compound & theory & B-H distance in the transition state (breaking bond) [Å] & magnitude of the transition state's imaginary frequency (rigid slab) [cm-1] & net Bader charge on the adsorbate in the transition state [e] & zero-point correction to the forward barrier [eV] \\
\hline
BH* dissociation to B* and H* on the Pt(111) surface & rev-vdW-DF2 & 1.69 & 467 & 0.74 & -0.06 \\